Simulation summary

According to r²SCAN, Sr3Ga3N5 in P-1 has a rms displacement along one axis at 0 K (Sr) of 0.042 Å, a rms displacement along one axis at 0 K (Ga) of 0.037 Å and a rms displacement along one axis at 0 K (N) of 0.058 Å.
According to r²SCAN, Hf2ZrN in Cmmm has a rms displacement along one axis at 0 K (Hf) of 0.028 Å, a rms displacement along one axis at 0 K (Zr) of 0.036 Å and a rms displacement along one axis at 0 K (N) of 0.052 Å.
At the r2SCAN+rVV10 level, CsErCdTe3 in Cmcm shows a rms displacement along one axis at 0 K (Cs) of 0.051 Å, a rms displacement along one axis at 0 K (Er) of 0.039 Å, a rms displacement along one axis at 0 K (Cd) of 0.046 Å and a rms displacement along one axis at 0 K (Te) of 0.041 Å.
According to r2SCAN+rVV10, Ba2MnZrSe5 in Cmc2_1 has a rms displacement along one axis at 0 K (Ba) of 0.041 Å, a rms displacement along one axis at 0 K (Mn) of 0.052 Å, a rms displacement along one axis at 0 K (Zr) of 0.043 Å and a rms displacement along one axis at 0 K (Se) of 0.045 Å.
According to r2SCAN+U, CaMnO3 in R-3 has a rms displacement along one axis at 0 K (Ca) of 0.047 Å, a rms displacement along one axis at 0 K (Mn) of 0.035 Å and a rms displacement along one axis at 0 K (O) of 0.055 Å.
According to r²SCAN, CaZnO2 in Pna2_1 has a rms displacement along one axis at 0 K (Ca) of 0.052 Å, a rms displacement along one axis at 0 K (Zn) of 0.044 Å and a rms displacement along one axis at 0 K (O) of 0.060 Å.
At the r2SCAN+U level, hexagonal FeInO3 in P63/mmc shows a rms displacement along one axis at 0 K (Fe) of 0.038 Å, a rms displacement along one axis at 0 K (In) of 0.033 Å and a rms displacement along one axis at 0 K (O) of 0.053 Å.
At the r²SCAN level, bcc elemental rubidium (remark: At 298 K the displacement of Rb is too large for harmonic theory to hold) shows a rms displacement along one axis at 0 K (Rb) of 0.088 Å.
According to r²SCAN, La2MgPdO6 in R-3 has a rms displacement along one axis at 0 K (La) of 0.035 Å, a rms displacement along one axis at 0 K (Mg) of 0.047 Å, a rms displacement along one axis at 0 K (Pd) of 0.028 Å and a rms displacement along one axis at 0 K (O) of 0.060 Å.
At the r²SCAN level, In2Ir2O7 in Fd-3m shows a rms displacement along one axis at 0 K (In) of 0.036 Å, a rms displacement along one axis at 0 K (Ir) of 0.025 Å and a rms displacement along one axis at 0 K (O) of 0.057 Å.
According to r²SCAN, GdCuO3 in R-3c has a rms displacement along one axis at 0 K (Gd) of 0.034 Å, a rms displacement along one axis at 0 K (Cu) of 0.034 Å and a rms displacement along one axis at 0 K (O) of 0.061 Å.
At the r²SCAN level, Cu4HfSe4 in I-42m shows a rms displacement along one axis at 0 K (Cu) of 0.052 Å, a rms displacement along one axis at 0 K (Hf) of 0.030 Å and a rms displacement along one axis at 0 K (Se) of 0.042 Å.
At the r2SCAN+rVV10 level, KLaSiSe4 in P2_1 shows a rms displacement along one axis at 0 K (K) of 0.071 Å, a rms displacement along one axis at 0 K (La) of 0.040 Å, a rms displacement along one axis at 0 K (Si) of 0.050 Å and a rms displacement along one axis at 0 K (Se) of 0.048 Å.
According to r²SCAN, CaPd(BO3)2 in R-3 has a rms displacement along one axis at 0 K (Ca) of 0.047 Å, a rms displacement along one axis at 0 K (Pd) of 0.029 Å, a rms displacement along one axis at 0 K (B) of 0.051 Å and a rms displacement along one axis at 0 K (O) of 0.055 Å.
According to r²SCAN, ThRhGa in P-62m has a rms displacement along one axis at 0 K (Th) of 0.031 Å, a rms displacement along one axis at 0 K (Rh) of 0.040 Å and a rms displacement along one axis at 0 K (Ga) of 0.043 Å.
At the r²SCAN level, Li7SbO6 in R3 shows a rms displacement along one axis at 0 K (Li) of 0.080 Å, a rms displacement along one axis at 0 K (Sb) of 0.029 Å and a rms displacement along one axis at 0 K (O) of 0.055 Å.